Simulation summary

As5 Ga3 In2 in C2 | DFT (PBEsol) | lattice constant a 13.00 Å | lattice constant b 5.834 Å | lattice constant c 9.194 Å | density 5.458 g/cm³ | mean distance to the nearest neighbour 2.490 Å | β of the conventional cell 134.8 °
Mo2 S3 Se1 in P3m1, neutral interstitial Mo, 24-site supercell | rev-vdW-DF2 (remark: doubtful: the moment doesn't fit the electron count, so bands are partly filled on this k-mesh) | net spin moment of the cell 0.674 μB | largest spin moment on one atom 0.252 μB
N3 Nb1 Ta2 in P3 | revPBE | density of states within about 0.4 eV of the Fermi level 0.114 states/eV per atom
In1 Nb1 O8 Si2 in I-4m2 | DFT-LDA | calculated band gap 2.94 eV